formula	space group	system	functional	remark	result
decomposition of surface-bound BH₂I to surface-bound BHI and hydrogen adatom on Mo(111)	-	-	harmonic transition-state theory on RPBE//rev-vdW-DF2	the path may rise further; only an estimate, as no saddle converged; a reactant or product has no intact minimum; further bonds break past the saddle	log10 of the forward rate constant in s⁻¹ (200 °C) 12.3; log10 of the forward rate constant in s⁻¹ (300 °C) 12.3; log10 of the forward rate constant in s⁻¹ (400 °C) 12.4; log10 of the reaction probability per collision from the gas (300 °C) -2.2
AlCV₂	P6₃/mmc	vanadium-site nickel	optB86b-vdW on r²SCAN geometries	not checked against measurements	solution energy (against bulk Ni and bulk V) 1.73 eV
α-quartz SiO₂(0001) (9.7 geminal Si–OH per nm²) modified with HF at 0.7 nm⁻²	-	recoil ejection of H2O from the surface, kick along the outward normal to the group H2O as a whole, which has no covalent bonds to the surface and whose O lies 0.68 Å below the highest atom, 1.44 nm² cell at 0 K	r²SCAN molecular dynamics	not checked against measurements	outward kinetic energy left to the H2O once it has escaped (estimated after a recoil of 0.8328 eV) 0.05 eV; outward kinetic energy left to the H2O once it has escaped (estimated after a recoil of 1.388 eV) 0.62 eV
wurtzite AlN(0001) film sandwiched between two Pt(111) electrodes under short-circuit boundary conditions	-	8 cation planes thick, fcc Pt strained to fit the film, abrupt single-domain model, with 1/3 N added for each outermost cation at its top interface, polarized away from the top interface	r²SCAN+rVV10	the same calculation in HSE06 missed its lab check; an electrode reconstructed	electron barrier (interface that the polarization points away from) 2.60 eV; electron barrier (interface that the polarization points toward) 3.52 eV; hole barrier (interface that the polarization points away from) 2.36 eV; hole barrier (interface that the polarization points toward) 1.43 eV
monoclinic Ga₂O₃	-	interstitial carbon atom	DD-RSH-CAM	-	distance from the C atom to its nearest neighbour, O (charge -1) 1.31 Å; distance from the C atom to its nearest neighbour, O (charge -2) 1.40 Å
amorphous HfOF₂	-	reaction HfH* + F* + SiH4(g) → HfH2* + SiH3F(g) at a top Hf atom (originally bonded to 6 F), 1.39 nm² cell	RPBE//r²SCAN+rVV10	not checked against measurements; one site of one small amorphous model	reaction energy of the ligand's uptake 0.80 eV
amorphous Ga-Zn oxide (Ga:Zn = 1:1)	-	O atom (bonded to 4 Zn; 3.50 Å from the defect) at interstitial H (charge -1; as a hydroxyl; nearest metals Zn at 2.6 Å, Ga at 2.6 Å, Zn at 2.7 Å, Zn at 2.8 Å and Ga at 2.9 Å)	DFT-r2SCAN	not checked against measurements; a learned potential made the glass; metals trap two of the electrons; without the cell's charged background, about 0.2 eV higher per unit of positive charge; with the core hole its sign may differ	initial-state O 1s binding-energy shift (relative to its element's mean in the defect-free film) -0.22 eV; initial-state O 1s binding-energy shift (relative to the same atom without the defect) -0.36 eV
Co	Fm-3m	He migration by the interstitial mechanism, ferromagnetic, at the highest saddle for diffusion in three dimensions, He next to 6 Co	RPBE	-	Bader charge of He -0.14 e; Bader volume of He 3.5 Å³; magnetic moment of He 0.03 μB; change in total magnetic moment from the perfect crystal -0.5 μB